DFT results

formula, symmetry, functional, remark, formation enthalpy [eV per atom]
BaAl2Zn2, I4/mmm, hybrid DFT (HSE06), -, -0.3
ZrTaW2Si2, Fmm2, WC, doubtful: it includes the strain energy of another functional's geometry, -0.4
Ti2NbSe6, R-3, HSE06+D3(BJ), -, -1.1
D1a WNi4, -, SCAN, doubtful: it includes the strain energy of another functional's geometry, -0.1
TiRuCu4, F-43m, DFT (r2SCAN), -, 0.0
CaCo2SiSb, I4mm, hybrid DFT (HSE06), -, -0.3
Zn4STe3, Pmm2, DFT (PBEsol), -, -0.5
PdPtF6, R-3, PET-MAD-S 1.6 (machine-learned potential), -, -1.4
KSbSe2, C2/c, DFT (r2SCAN), -, -0.8
MoTi3C4, I4/mmm, DFT (LDA), -, -0.8
CuAgAl2Te4, I-4, DFT (r2SCAN), -, -0.4
Cd2Zn5STe6, R3m, PET-OMat-S (machine-learned potential), -, -0.5
BaCaSb, P4/nmm, SOGGA, -, -0.8
Sn2SSe2Te, P3m1, r2SCAN+rVV10, doubtful: it includes the strain energy of another functional's geometry, -0.4
Mo7Ir, I4/mmm, DFT (PBEsol), -, 0.1
Mg2TiGa, P4/mmm, DFT (LDA), -, -0.1
Ba2PbV6O18, C222, vdW-DF2, doubtful: it includes the strain energy of another functional's geometry, -2.8
Sc2NbB6, P6/mmm, DFT (r2SCAN), -, -1.0
scheelite-type LuVO4, -, hybrid DFT (HSE06), doubtful: it includes the strain energy of another functional's geometry, -3.1
Sc7InN8, I4/mmm, DFT (LDA), doubtful: it includes the strain energy of another functional's geometry, -2.1
WRuSiGe3, Amm2, DFT (PBEsol), -, -0.1
InHCl2, R-3m, DFT (LDA), -, -0.7
TaNb3Sn2, Amm2, optB88-vdW, doubtful: it includes the strain energy of another functional's geometry, 0.0
MgIn2HfO6, R3, RPA@r2SCAN, -, -2.6